DFT results

- Nb (Im-3m), (111) surface, 6.6 Å film: optB88-vdW (remark: doubtful: it includes the strain energy of another functional's geometry) γ_surf 2.57 J m-2 [measured: Nb (Im-3m): mean surface energy = 2.1 J/m² (high temperature, near melting point)]
- WCu (P4/mmm, No. 123), neutral vacant copper site, 32-atom cell, Cu-rich: PET-MAD-S 1.6 (machine-learned potential) ΔEf 2.00 eV
- InGaS2, substitutional germanium impurity at the gallium site in a sheet, 11.1% Ge: HSE06 (remark: doubtful) E_vac − E_CBM 4.81 eV
- rock-salt InN (Fm-3m), neutral In vacancy, 32-atom cell: r2SCAN (remark: doubtful) total magnetic moment per cell 3 μB, largest atomic spin magnetic moment 0.225 μB
- InAlN2 (P3m1, No. 156), (11-20) face, 9.9 Å film: PBEsol γ_surf 1.47 J m-2
- In2PAs (Pmm2, No. 25), neutral vacant phosphorus site (site 3 of 3), 24-atom cell, from the pure elements: PBEsol (remark: doubtful: it includes the strain energy of another functional's geometry) ΔEf 2.26 eV
- NaCuCl2 (P3m1), (11-20) surface, 8.1 Å film: PBE ionization potential (IP) 4.59 eV
- Si3C2Ge (Imm2, No. 44): PBEsol mean density of states in a window of roughly ±0.4 eV centred on EF 0.134 states/eV per atom
- Hf3ZrN4 (P4/mmm, No. 123): r2SCAN mean density of states in a window of roughly ±0.4 eV centred on EF 0.307 states/eV per atom
- InGaSSe, neutral vacant selenium site in a sheet, 36-atom cell, from the pure elements: vdW-DF-C09 (remark: doubtful: it includes the strain energy of another functional's geometry) ΔEf 2.81 eV
- MoWO6 (P4mm, No. 99), substitutional vanadium impurity at the tungsten site, 1 in 4: r2SCAN (remark: doubtful: it includes the strain energy of another functional's geometry) substitutional energy 1.69 eV
- GaAlBi2 (P3m1), under +2% of biaxial strain in the (0001) plane: PBEsol a-axis length 4.560 Å, cell length c 7.290 Å
- NaLiNb2N4 (P2/m, No. 10): PBEsol excess enthalpy over a mechanical mixture of R-3m NaNbN2 and R-3m LiNbN2 24.33 meV/atom
- Zn4SiGe3N8 (P1, No. 1): PBE density ρ 5.340 g/cm3, mean nearest-neighbour (NN) spacing 1.873 Å, a-axis length 5.469 Å, unit cell dimension b 5.504 Å, cell length c 6.402 Å, average nearest-neighbor distance around Ge (CN = 4) 1.890 Å
- Mg2Cd2HgTe2Se3 (P1): PBEsol maximum zone-centre vibrational frequency of the computational cell 281.3 cm⁻¹, excess enthalpy over a mechanical mixture of C2 Mg2Cd2HgTe5 and C2 Mg2Cd2HgSe5 17.85 meV/atom
- akimotoite (MgSiO3) (R-3), (10-11) surface, 8.0 Å film: PBE+D3(BJ) E_vac − E_CBM 2.11 eV
- TiNiGe2, (110)-oriented slab, about 10 Å thick (on the ordered crystal's own axes), with Ir for the outermost Ni: PBE mean nearest-neighbour (NN) spacing 2.475 Å, z_max − z_min of the atomic positions 8.166 Å, nearest-neighbour distance from a substitution site to the rest of the slab 2.418 Å
- fluorite-type CoSi2, (110) face, 11.3 Å film: PET-OMat-S (machine-learned potential) γ_surf 1.64 J m-2
- B2 HfRu, (110) face, 13.6 Å film: r2SCAN electron work function 4.35 eV
- YSc3InN5 (Imm2, No. 44), (010) face, 9.2 Å film: PET-OMAD-S (machine-learned potential) γ_surf 1.09 J m-2
- SnSi4C5 (R3m, No. 160), substitutional nitrogen impurity at the carbon site (site 2 of 5), 1 in 15: PBE a-axis length 3.187 Å, cell length c 39.34 Å, mean distance between the dopant and its 4 nearest neighbours 1.957 Å, ΔV/V (per-atom volumes) -0.614 %
- MnP-type PdSi (Pnma), (010) surface, 6.8 Å film: PBEsol theoretical band-gap energy 0.00 eV [measured: bulk PdSi (B31, Pnma): band gap = 0 eV (a metal, no gap)]
- HfTi2Nb3N6 (C2/m, No. 12): MACE-MPA-0 (machine-learned potential) volume 10.7 A^3/atom
- WMoN2 (P3m1, No. 156): PBE (remark: doubtful) avg. Fermi velocity vF 3.700 10⁵ m/s
- phosgenite-type Pb2CO3Br2, substitutional selenium impurity at the bromine site (13-fold site), 1 in 8: SCAN (remark: doubtful) total magnetic moment per cell 1 μB
- HfTiSi2 (P2_1/m, No. 11): WC (remark: doubtful: it includes the strain energy of another functional's geometry) E_form -0.85 eV/atom
- Al5InTeSe3S2, sheet: HSE06@PBE (remark: doubtful) ionization potential (IP) 5.92 eV
- Ga2AlN3 (I-4m2, No. 119), substitutional magnesium impurity at the aluminum site, 1 in 5: LDA (remark: doubtful: it includes the strain energy of another functional's geometry) substitutional energy 3.25 eV
- low quartz (SiO2), (0001) face, 9.1 Å film: HSE06@PBE theoretical band-gap energy 5.63 eV [measured: bulk SiO2 (quartz, P3121): band gap = 9.0 eV (approximate)]
- In2PSb (P3m1, No. 156): PBE E_form -0.12 eV/atom
- CuSi2P3 (P3m1, No. 156), neutral copper interstitial, 24-atom cell, from the pure elements: PBE ΔEf 0.66 eV
- ZnCd3Se4 (I-42m, No. 121), 2D slab, 3 layers: LDA harmonic mean of the directional hole effective masses 0.389 m0